Computed values

Experiment gives Re (hcp, P63/mmc) a cohesive energy of 187 kcal/mol (heat of sublimation). Calculations on Re (P63/mmc) with RPBE yield an atomisation energy per atom of 7.04 eV/atom.
Calculations on an O atom (neighbours Ga at 1.87 Å (which has 5 O), Zn at 1.97 Å (3 O), Zn at 2.04 Å (4 O), In at 2.40 Å (6 O); 2.4 Å from the defect) at an O vacancy (charge 0; the missing O was bonded to 1 Ga and 3 Zn; nearest metals Zn at 1.5 Å, Zn at 1.6 Å, Zn at 1.6 Å, Ga at 2.7 Å and In at 3.5 Å) in a-In–Ga–Zn–O with cation ratio In:Ga:Zn = 1:2:1 (1 eV broadening, energy scale calibrated to ZnO's measured peak) with r2SCAN with a full core hole (remark: not checked against measurements; a learned potential made the glass) yield an oxygen K-edge photoabsorption cross section at peak 1 of 3 of 1.31 Mb, an O K-edge XAS peak cross-section (peak 2 of 3) of 0.77 Mb and an absolute height of the 3rd of 3 oxygen K-edge absorption peaks of 0.56 Mb.
With r2SCAN+rVV10, we obtain for Sc-doped wurtzite GaN with Sc on 25% of cation sites ((0001) film at -3% biaxial strain, one quasi-random Ga36Sc12N48 cell) a volume per cation of 23.16 Å^3, a c/a of 1.681, a mean wurtzite internal parameter u of 0.3721 and a σ_in-plane, mean (+ tensile, − compressive) of -11.1 GPa.
With rev-vdW-DF2, we obtain for cyclo[CH2CH2CH2CH2CH2CH](ads) on Pt(111) a net QTAIM charge on the adsorbate of 0.15 e, a ΔWF on adsorption, 1.29 nm² per adsorbate of -0.82 eV and a largest harmonic frequency of the adsorbed species of 2971 cm⁻¹.
With ωB97M-V//ωB97X-D3(BJ), we obtain for the gas-phase dissociation Ru(chd)(CO)⁺ → Ru(CO) + chd⁺ (chd: 1,3-cyclohexadiene) (remark: not checked against measurements) a D(0 K) of 3.81 eV.
Calculations on the gas-phase dissociative ionization e⁻ + Fe(C4H6) → Fe⁺ + 1,3-C4H6 + 2 e⁻ (ligand: butadiene) with PBE0-D3(BJ)//ωB97X-D3(BJ) (remark: not checked against measurements; a ground state's spin is unsure) yield an E_th (thermochemical, 0 K) of 8.84 eV.
With ωB97M-V//r2SCAN+rVV10, we obtain for the etch step (*N)2(*NH)Si(NH2) + HF(g) + NH3(g) → (*N)2(*NH)SiF + NH3(g) + NH3(g) (HF replacing NH2, with NH3 as the proton's relay) on β-Si3N4(0001) with a NH2 coverage of 6.0 nm⁻² and a NH coverage of 6.0 nm⁻² (1.50 nm² cell) (remark: not checked against measurements) a ΔE_co-ads of the two molecules prior to reaction (negative means binding) of -1.07 eV and a ΔE (separated reactants → separated products) of -0.99 eV.
Calculations on a single gas-phase pair of neutral P and Ag atoms (lowest electronic state found, head-on collision, by centre-of-mass energy) with scalar-relativistic LDA (remark: not checked against measurements) yield an internuclear separation at closest approach for E = 1 eV of 1.712 Å, an internuclear separation at closest approach for E = 3 eV of 1.631 Å, an internuclear separation at closest approach for E = 10 eV of 1.463 Å, an internuclear separation at closest approach for E = 30 eV of 1.252 Å, an internuclear separation at closest approach for E = 100 eV of 1.004 Å and an internuclear separation at closest approach for E = 300 eV of 0.785 Å.